Simulation summary

trigonal LaAuAs (P3m1, trigonal); PBEsol; lowest optical phonon at the zone centre (negative if imaginary): 34.61 cm⁻¹
RhZn2Ga (P21/m); PET-OMAD-S (machine-learned potential); lowest optical phonon at the zone centre (negative if imaginary): 55.22 cm⁻¹
monoclinic CrFe₂Pd₈ (C2/m, monoclinic); PBEsol (remark: not the ground state); lowest optical phonon at the zone centre (negative if imaginary): 84.29 cm⁻¹
rhombohedral In₄GaTe₃Se₂ (R3̄m, rhombohedral); PET-OMat-S (machine-learned potential); lowest optical phonon at the zone centre (negative if imaginary): 29.01 cm⁻¹
monoclinic Ba₂NiB₂O₆ (C2/m, monoclinic); SevenNet-l3i5 (machine-learned potential); lowest optical phonon at the zone centre (negative if imaginary): 74.22 cm⁻¹
tetragonal LaY₂Cu (P4/mmm, tetragonal); PBEsol; lowest optical phonon at the zone centre (negative if imaginary): 77.24 cm⁻¹
trigonal NaTl₂CrCl₆ (P3̄m1, trigonal); MACE-MPA-0 (machine-learned potential); lowest optical phonon at the zone centre (negative if imaginary): -35.29 cm⁻¹
ZrTiCu (P4/nmm); PBEsol; lowest optical phonon at the zone centre (negative if imaginary): 84.07 cm⁻¹
tetragonal Sc₂Au₃Ag (P4mm, tetragonal); PBEsol; lowest optical phonon at the zone centre (negative if imaginary): 70.24 cm⁻¹
tetragonal ZrIr₂In (I4/mmm, tetragonal); PET-MAD-S 1.6 (machine-learned potential); lowest optical phonon at the zone centre (negative if imaginary): 114.3 cm⁻¹
tetragonal Ru₂Pt₂NiAl₅ (P4/mmm, tetragonal); PBEsol; lowest optical phonon at the zone centre (negative if imaginary): 61.76 cm⁻¹
MnPtGe (P-6m2); MACE-MPA-0 (machine-learned potential); lowest optical phonon at the zone centre (negative if imaginary): 70.24 cm⁻¹
Sc4Ru3Ga (R-3m); SevenNet-l3i5 (machine-learned potential); lowest optical phonon at the zone centre (negative if imaginary): 53.85 cm⁻¹
Mg2PtSn (P4/mmm); MACE-MPA-0 (machine-learned potential); lowest optical phonon at the zone centre (negative if imaginary): 49.90 cm⁻¹
monoclinic CrSeI (P2₁/m, monoclinic); rVV10; lowest optical phonon at the zone centre (negative if imaginary): 80.21 cm⁻¹
rhombohedral Co₂PtNi₂ (R3̄m, rhombohedral); EAM (force field); lowest optical phonon at the zone centre (negative if imaginary): 57.95 cm⁻¹
orthorhombic Sr₃SeTe₂ (Immm, orthorhombic); SevenNet-l3i5 (machine-learned potential); lowest optical phonon at the zone centre (negative if imaginary): 55.13 cm⁻¹
monoclinic V₂Se₃ (Cm, monoclinic); r2SCAN; lowest optical phonon at the zone centre (negative if imaginary): 84.22 cm⁻¹
BaPtZn (P63/mmc); PBEsol; lowest optical phonon at the zone centre (negative if imaginary): 49.20 cm⁻¹
NaIrS2 (P-3m1); vdW-DF3-opt2; lowest optical phonon at the zone centre (negative if imaginary): 122.6 cm⁻¹
ZrSnS4 (Pmc21); PET-OMAD-S+D3(BJ) (machine-learned potential); lowest optical phonon at the zone centre (negative if imaginary): 32.47 cm⁻¹
tetragonal Cs₂AuH₅ (I4mm, tetragonal); PBEsol; lowest optical phonon at the zone centre (negative if imaginary): 48.17 cm⁻¹
monoclinic FePd₂Ni₆ (C2/m, monoclinic); PBEsol; lowest optical phonon at the zone centre (negative if imaginary): 137.1 cm⁻¹
monoclinic Sn₂GeSi₂ (C2/m, monoclinic); r2SCAN; lowest optical phonon at the zone centre (negative if imaginary): 42.95 cm⁻¹
orthorhombic FeCo₄Pt₅ (Pmmm, orthorhombic); EAM (force field); lowest optical phonon at the zone centre (negative if imaginary): 39.91 cm⁻¹
monoclinic In₂Al₂PSb₃ (Cm, monoclinic); PBEsol; lowest optical phonon at the zone centre (negative if imaginary): 39.42 cm⁻¹
monoclinic PdCo₃SiGe₃ (Cm, monoclinic); SevenNet-l3i5 (machine-learned potential); lowest optical phonon at the zone centre (negative if imaginary): 38.54 cm⁻¹
rhombohedral CoPd₃Ni₃ (R3m, rhombohedral); PBEsol; lowest optical phonon at the zone centre (negative if imaginary): 52.58 cm⁻¹
tetragonal Nb₄WGe₃ (I4/mcm, tetragonal); PET-OMat-S (machine-learned potential); lowest optical phonon at the zone centre (negative if imaginary): 81.34 cm⁻¹
orthorhombic Y₃GeTe₂ (Immm, orthorhombic); PET-OMat-S (machine-learned potential); lowest optical phonon at the zone centre (negative if imaginary): 55.05 cm⁻¹
monoclinic Pt₆Ni₂Al (C2/m, monoclinic); PET-OMat-S (machine-learned potential); lowest optical phonon at the zone centre (negative if imaginary): 63.67 cm⁻¹
CsTl4I5 (Immm); PBEsol; lowest optical phonon at the zone centre (negative if imaginary): 12.11 cm⁻¹